C12H26Cl2N6O12Pd in P-1 / r2SCAN+rVV10 / computed smallest valence-to-conduction band separation at the same k-point 2.46 eV
MgMn5Se6 in C2/m / HSE06 / computed smallest valence-to-conduction band separation at the same k-point 2.51 eV